First-principles data

Crystal & Symmetry & System & Theory & Conduction band minimum below the vacuum level [eV] \\
\hline
SrZn2F6 & C2/m & (010) surface, ending in SrZn2F6 over SrZn2F6, from the bulk band edges & r²SCAN & 2.37 \\
NaInS2 & R-3m & (10-14) surface, ending in S over NaIn, from the bulk band edges & r²SCAN & 3.40 \\